Formula; Space group; Theory; Bulk modulus [GPa]
Ni3Zn22; C2/m; r2SCAN; 109
dysprosium nickel germanide DyNiGe2; Cmcm; r2SCAN; 112
barium lanthanum iron oxide Ba6La2Fe4O15; Cc; r2SCAN; 87
Ac-Ir-Ga compound Ac2Ir3Ga5; Ibam; r2SCAN; 122